Simulation summary

crystal	symmetry	system	method	remark	result	expt.
CaRh3InGe	P-6m2	-	MS-PBEl	-	calculated VBM–CBM gap 0.00 eV	-
ZrTiSe3Te	P3m1	-	HSE06	doubtful: it includes the strain energy of another functional's geometry	ΔHf -1.30 eV per atom	-
Li5BrI4	I4/mmm	-	PBEsol	-	calculated lowest direct band-gap energy E_dir 4.308 eV	-
YInO2S	P4mm	-	r²SCAN	-	electron band mass 0.27 m₀	-
Cd2Hg2SeS2Te	Pm	under uniaxial strain of +2% in the [010] direction	r²SCAN	-	calculated VBM–CBM gap 0.19 eV	-
In3GaP3Sb	R3m	+1.5% uniaxial strain along [1-100]	r2SCAN+SOC	-	strain energy Es 1.708 meV per atom; applied uniaxial stress (σ > 0 for tension) 1.388 GPa	-
Sc2ZrTiAg8	I4/mmm	-	r²SCAN	-	ΔHf -0.16 eV per atom	-
Cd5ZnS2Te4	P3m1	-	r²SCAN	-	ΔHf -0.62 eV per atom	-
LuOs2Si2	I4/mmm	-	PET-OMAD-S (machine-learned potential)	-	volume 16.1 Å³ per atom	-
titanium dioxide	Pmn21	using the HfO2 cell parameters	PBEsol	-	calculated VBM–CBM gap 1.80 eV	unstrained TiO2 (phase not stated): band gap = 3.01 eV
NiCu3In2	P-3m1	-	r²SCAN	-	volume 14.3 Å³ per atom	-
In2Ga2BAs5	I-4m2	-	PBEsol	-	volume 22.7 Å³ per atom	-